Calculated properties

formula & symmetry & system & functional & remark & E − E(P63mc, form 1) [meV per atom] \\
\hline
6H-SiC & P63mc & started as P63mc (form 2) & r2SCAN & doubtful: it includes the strain energy of another functional's geometry & -0.14 \\
ZnS & P63/mmc & - & LDA & doubtful: it includes the strain energy of another functional's geometry & 298.4 \\